Calculated properties

At the PW6B95-D3(BJ)//ωB97X-D3(BJ) level, the gas-phase reaction HfCpCl3 + SiH3OSiOSiH3 → Hf(SiCl(OSiH3)2)CpCl2 (second reactant: a molecular model of a twofold Si, which is a silylene; surface modeled: silica) (remark: not checked against measurements; another of the model's groups binds in the highest saddle, which may lie too low) shows a H(TS) − ΣH(isolated starting reactants) at 298 K for step 2 of 2 on the singlet path of -59.1 kJ/mol.
At the r2SCAN-D4//ωB97X-D3(BJ) level, the gas-phase ligand exchange Ir(CH2CHCHCH2)Cp + AlH3 → IrH(CH2CHCHCH2) + AlH2Cp (remark: not checked against measurements; one step's saddle wasn't found in DFT) shows a H(TS) − ΣH(isolated starting reactants) at 298 K for step 1 of 2 on the singlet path of 17.3 kJ/mol.
According to ωB97M-V//ωB97X-D3(BJ), the gas-phase ligand exchange Cu(iPr-amd) + AlH(CH3)2 → CuH + Al(iPr-amd)(CH3)2 (iPr-amd: N,N'-diisopropylacetamidinate) (remark: not checked against measurements) has a H(TS) − ΣH(isolated starting reactants) at 298 K for step 2 of 2 on the singlet path of -225.8 kJ/mol.
At the ωB97M-V//ωB97X-D3(BJ) level, the gas-phase silylation Ir(acac)(cod) + Si2H6 → Ir(SiH3)(cod) + SiH3OC(CH3)(CHC(CH3)(O)) (acac: acetylacetonate, cod: 1,5-cyclooctadiene) (remark: not checked against measurements; a far lower saddle may exist) shows a H(TS) − ΣH(isolated starting reactants) at 298 K for step 2 of 2 on the singlet path of 19.9 kJ/mol.
At the PBE0-D3(BJ)//ωB97X-D3(BJ) level, the gas-phase ligand exchange Pt(acac)2 + SiH2Cl2 → Pt(acac)Cl + SiH2ClOC(CH3)(CHC(CH3)(O)) (acac: acetylacetonate) (remark: not checked against measurements) shows a H(TS) − ΣH(isolated starting reactants) at 298 K for step 1 of 2 on the singlet path of 110.8 kJ/mol.
At the r2SCAN-D4//ωB97X-D3(BJ) level, the homogeneous gas reaction in which Ti(CH3)Cl3 and BH3 swap ligands to yield TiHCl3 and BH2CH3 (remark: not checked against measurements; the saddle lies below the separated products; part of the path wasn't followed, so the barrier may be higher) shows a ΔH‡ (298 K, singlet, vs. separated reactants) of -0.3 kJ/mol.
According to r2SCAN-D4//ωB97X-D3(BJ), the homogeneous gas reaction in which Rh(CH2CHCH2)3 and Al(CH3)2Cl swap ligands to yield Rh(CH2CHCH2)2Cl and Al(CH2CHCH2)(CH3)2 (remark: not checked against measurements) has a H(TS) − ΣH(isolated starting reactants) at 298 K for step 1 of 2 on the singlet path of 10.3 kJ/mol.
At the r2SCAN-D4//ωB97X-D3(BJ) level, the homogeneous gas reaction in which WF6 and AlH3 swap ligands to yield WHF5 and AlH2F (remark: not checked against measurements) shows a H(TS) − ΣH(isolated starting reactants) at 298 K for step 1 of 2 on the singlet path of -5.2 kJ/mol.
According to PW6B95-D3(BJ)//ωB97X-D3(BJ), the homogeneous gas reaction in which WF6 and BH3 swap ligands to yield WHF5 and BH2F (remark: not checked against measurements) has a H(TS) − ΣH(isolated starting reactants) at 298 K for step 1 of 2 on the singlet path of 26.0 kJ/mol.
According to PBE0-D3(BJ)//ωB97X-D3(BJ), the abstraction CoCl2(g) + SiH3(g) → CoCl(g) + SiH3Cl(g) (remark: the same calculation in ωB97M-V missed its lab check on activation energies; the saddle lies below the separated products; part of the path wasn't followed, so the barrier may be higher) has a transition-state enthalpy at 298 K (relative to the separated reactants, triplet path) of -130.3 kJ/mol.
According to CCSD(T)//ωB97X-D3(BJ), the gas-phase oxidative addition RhCp + SiH2Cl2 → Rh(SiH2Cl)CpCl (remark: the same calculation in ωB97M-V missed its lab check on activation energies; its basis overbinds saddles with such heavy atoms, so the barrier is probably too low) has a H(TS) − ΣH(isolated starting reactants) at 298 K for step 2 of 2 on the singlet path of -144.2 kJ/mol.
At the ωB97M-V//ωB97X-D3(BJ) level, the gas-phase reaction HN(CH3)2 + Si(OCH3)(OSiH3)3 → CH3OH + Si(OSiH3)3(N(CH3)2) (second reactant: a molecular model of a methoxy group; surface modeled: silica) (remark: not checked against measurements) shows a H(TS) − ΣH(isolated starting reactants) at 298 K for step 1 of 2 on the singlet path of 79.6 kJ/mol.
At the PW6B95-D3(BJ)//ωB97X-D3(BJ) level, the homogeneous gas reaction in which RhCl(CO)2 and SiH2Cl2 swap ligands to yield RhH(CO)2 and SiHCl3 (remark: not checked against measurements) shows a H(TS) − ΣH(isolated starting reactants) at 298 K for step 2 of 2 on the singlet path of -53.7 kJ/mol.
At the PW6B95-D3(BJ)//ωB97X-D3(BJ) (ωB97X-V for some structures) level, the gas-phase reaction WCl5 + Si(NH2)4 → W(NHSi(NH2)3)Cl4 + HCl (second reactant: a molecular model of an amino group; surface modeled: silicon nitride) (remark: not checked against measurements; another of the model's groups binds in the highest saddle, which may lie too low; a far lower saddle may exist; strong spin-orbit coupling is left out) shows a transition-state enthalpy at 298 K (relative to the separated reactants, doublet path, step 2 of 2) of -45.2 kJ/mol.
At the ωB97M-V//ωB97X-D3(BJ) level, the homogeneous gas reaction in which MoOF4 and Al(CH3)3 swap ligands to yield MoO(CH3)F3 and Al(CH3)2F (remark: not checked against measurements) shows a H(TS) − ΣH(isolated starting reactants) at 298 K for step 2 of 2 on the singlet path of -60.0 kJ/mol.
At the PBE0-D3(BJ)//ωB97X-D3(BJ) (ωB97X-V for some structures) level, the gas-phase oxygen transfer Ru(PhEt) + N2O → RuO(PhEt) + N2 (PhEt: ethylbenzene) (remark: the same calculation in ωB97M-V missed its lab check on activation energies; a lower saddle may exist) shows a relative enthalpy of the triplet transition state for step 2 of 2 at 298 K (separated reactants = 0) of -65.3 kJ/mol.
According to PW6B95-D3(BJ)//ωB97X-D3(BJ), the homogeneous gas reaction in which SiBr4 and AlH(CH3)2 swap ligands to yield SiHBr3 and Al(CH3)2Br (remark: not checked against measurements) has a H(TS) − ΣH(isolated starting reactants) at 298 K for step 1 of 2 on the singlet path of -11.1 kJ/mol.
At the ωB97M-V//ωB97X-D3(BJ) level, the gas-phase oxidative addition Ru(chd)(CO)2 + H2 → RuH2(chd)(CO)2 (chd: 1,3-cyclohexadiene) (remark: this method missed its lab check on activation energies; a lower saddle may exist) shows a H(TS) − ΣH(isolated starting reactants) at 298 K for step 2 of 2 on the singlet path of -50.8 kJ/mol.
According to PW6B95-D3(BJ)//ωB97X-D3(BJ), the gas-phase insertion SiHCl3 + SiH2 → SiH3SiCl3 (remark: the same calculation in ωB97M-V missed its lab check on activation energies; part of the path wasn't followed, so the barrier may be higher) has a H(TS) − ΣH(isolated starting reactants) at 298 K for step 2 of 2 on the singlet path of -29.2 kJ/mol.
At the PW6B95-D3(BJ)//ωB97X-D3(BJ) level, the gas-phase oxidative addition IrCl3 + SiH4 → IrH(SiH3)Cl3 (remark: the same calculation in ωB97M-V missed its lab check on activation energies; spin-contaminated; a lower saddle may exist; strong spin-orbit coupling is left out) shows a H(TS) − ΣH(isolated starting reactants) at 298 K for step 1 of 2 on the singlet path of 20.3 kJ/mol.
At the ωB97M-V//ωB97X-D3(BJ) level, the conversion of Rh(acac)(CO) to RhH(acac)(CH3)(CO) by vapor-phase oxidative addition of CH4 (acac: acetylacetonate) (remark: this method missed its lab check on activation energies) shows a H(TS) − ΣH(isolated starting reactants) at 298 K for step 2 of 2 on the singlet path of -18.2 kJ/mol.
According to ωB97M-V//ωB97X-D3(BJ), the gas-phase oxidative addition RhCl3 + SiH4 → RhH(SiH3)Cl3 (remark: this method missed its lab check on activation energies; a ground state's spin is unsure) has a H(TS) − ΣH(isolated starting reactants) at 298 K for step 2 of 2 on the singlet path of -45.2 kJ/mol.
According to PW6B95-D3(BJ)//ωB97X-D3(BJ), the gas-phase silylation Ir(Me-amd)(CO)2 + SiH4 → Ir(SiH3)(CO)2 + HMe-amd (HMe-amd: N,N'-dimethylacetamidine, Me-amd: N,N'-dimethylacetamidinate) (remark: not checked against measurements) has a H(TS) − ΣH(isolated starting reactants) at 298 K for step 2 of 2 on the singlet path of 57.9 kJ/mol.
At the PBE0-D3(BJ)//ωB97X-D3(BJ) level, the homogeneous gas reaction in which NbCl5 and AlH3 swap ligands to yield NbHCl4 and AlH2Cl (remark: not checked against measurements) shows a H(TS) − ΣH(isolated starting reactants) at 298 K for step 2 of 2 on the singlet path of -108.3 kJ/mol.
At the PBE0-D3(BJ)//ωB97X-D3(BJ) level, the O-transfer channel of the gas-phase CuCl + N2O reaction leading to CuOCl + N2 (remark: the same calculation in ωB97M-V missed its lab check on activation energies) shows a relative enthalpy of the triplet transition state for step 2 of 2 at 298 K (separated reactants = 0) of 139.9 kJ/mol.
At the PBE0-D3(BJ)//ωB97X-D3(BJ) level, the gas-phase ligand exchange MoH2Cp2 + AlCl3 → MoH2CpCl + AlCpCl2 (remark: not checked against measurements) shows a H(TS) − ΣH(isolated starting reactants) at 298 K for step 1 of 2 on the singlet path of 33.7 kJ/mol.
At the PW6B95-D3(BJ)//ωB97X-D3(BJ) level, the gas-phase silylation Pt(CH2CHCH2)2 + Si2H6 → Pt(CH2CHCH2)(SiH3) + SiH3CH2CHCH2 (remark: not checked against measurements) shows a H(TS) − ΣH(isolated starting reactants) at 298 K for step 2 of 2 on the singlet path of 10.2 kJ/mol.
At the r2SCAN-D4//ωB97X-D3(BJ) (ωB97X-V for some structures) level, the gas-phase oxidative addition Ru(cymene) + H2 → RuH2(cymene) (cymene: p-cymene) (remark: the same calculation in ωB97M-V missed its lab check on activation energies; DFT didn't confirm the whole path) shows a relative enthalpy of the triplet transition state for step 2 of 2 at 298 K (separated reactants = 0) of -93.9 kJ/mol.
According to ωB97M-V//ωB97X-D3(BJ), gas-phase H2 activation by Ir(CH2CHCH2)(CO)2 through oxidative addition to yield IrH2(CH2CHCH2)(CO)2 (remark: this method missed its lab check on activation energies; DFT didn't confirm the whole path) has a H(TS) − ΣH(isolated starting reactants) at 298 K for step 1 of 2 on the singlet path of 16.0 kJ/mol.
According to PW6B95-D3(BJ)//ωB97X-D3(BJ), the homogeneous gas reaction in which Rh(CH2CHCH2)(CO)2 and SiH2Cl2 swap ligands to yield RhCl(CO)2 and SiH2ClCH2CHCH2 (remark: not checked against measurements) has a H(TS) − ΣH(isolated starting reactants) at 298 K for step 1 of 2 on the singlet path of 82.9 kJ/mol.
According to PW6B95-D3(BJ)//ωB97X-D3(BJ), the gas-phase silylation RuCp2 + SiH4 → Ru(SiH3)Cp + CpH (remark: not checked against measurements) has a H(TS) − ΣH(isolated starting reactants) at 298 K for step 1 of 2 on the singlet path of 147.7 kJ/mol.
According to ωB97M-V//ωB97X-D3(BJ), the gas-phase reaction RuCp2 + Si(NH2)4 → Ru(NH2)Cp + Si(NH2)3(cyclo[CHCHCHCHCH]) (second reactant: a molecular model of an amino group; surface modeled: silicon nitride) (remark: not checked against measurements; another of the model's groups binds in the highest saddle, which may lie too low) has a H(TS) − ΣH(isolated starting reactants) at 298 K for step 2 of 2 on the singlet path of 276.9 kJ/mol.